Calculated properties

1. cubic CoIn (Pm-3m): r2SCAN-L mean density of states in a window of roughly ±0.2 eV centred on E_F 0.603 states/eV per atom, Fermi velocity averaged over the Fermi surface 4.895 10⁵ m/s, spin polarization near the Fermi level -5.25 %, largest atomic spin magnetic moment 0.726 μ_B
2. NbSn2S3Se3 (R3): rev-vdW-DF2 spectral reflectance at 589 nm 32.51 %, index of refraction at 589 nm 3.003, optical constant k at λ = 589 nm 1.332, index of refraction at 193 nm 1.588, optical constant k at λ = 193 nm 2.373
3. 3R graphite (carbon): DFT-r2SCAN spectral reflectance at 589 nm 27.28 %, index of refraction at 589 nm 2.519, optical constant k at λ = 589 nm 1.213, index of refraction at 193 nm 0.833, optical constant k at λ = 193 nm 0.636; vs experimental value: C (diamond, Fd-3m): refractive index = 2.42 (visible light)
4. tetragonal MnFe3S4 (P-42m): DFT-PBEsol (remark: without LO-TO splitting) highest-frequency Γ mode without LO–TO splitting 452 cm^-1
5. hexagonal Ba3RhC3N3 (P63/m), at 2 GPa: DFT-r2SCAN electron effective mass m* 0.70 m0
6. hexagonal W3Te4 (P63/m): DFT (LDA) volume 22.8 Å³/atom
7. orthorhombic Ca2Co2Cu (Immm), spins up-up-down: DFT-HSE06 (remark: doubtful: the run may have ended in a false, metastable or unconverged electronic or spin state) mean density of states in a window of roughly ±0.4 eV centred on E_F 0.410 states/eV per atom, spin polarization near the Fermi level -9.16 %, largest atomic spin magnetic moment 2.000 μ_B, relative energy vs. the run started with all spins parallel -147.0 meV per Co atom
8. monoclinic Al8PAs3Sb4 (C2), -0.75% uniaxial strain along [010]: DFT-r2SCAN (remark: doubtful) electron effective mass m* 0.33 m0
9. orthorhombic AlBiS (Cmc21): DFT-HSE06 mean density of states in a window of roughly ±0.2 eV centred on E_F 0.144 states/eV per atom
10. Rb2LaReN4 (I-4): DFT-HSE06 calculated minimum vertical band gap 2.957 eV
11. monoclinic Tl2SiS3 (C2/m): DFT-r2SCAN (remark: doubtful) electron effective mass m* 0.46 m0
12. tetragonal Al3Mo2Cu (P4/mmm), -2% biaxial strain in the (001) plane: r2SCAN+D3(BJ)-ATM volume 14.3 Å³/atom
13. cubic Hf2Zr6ON (Fm-3m): rSCAN mean density of states in a window of roughly ±0.2 eV centred on E_F 0.772 states/eV per atom
14. monoclinic Pb3ZrTiSnO9 (Cm), -1.5% biaxial strain in the (010) plane, other dimensions held: DFT-HSE06 calculated VBM–CBM gap 3.66 eV
15. orthorhombic Pb4GaTaO8 (Cmmm): DFT-r2SCAN reciprocal of the direction-averaged inverse hole effective mass 0.554 m0
16. orthorhombic Tl2LiAgBr2Cl2 (Pmm2): PET-OMat-S (machine-learned potential) lowest q = 0 optical phonon frequency ν_opt (minus sign if imaginary) -40.70 cm^-1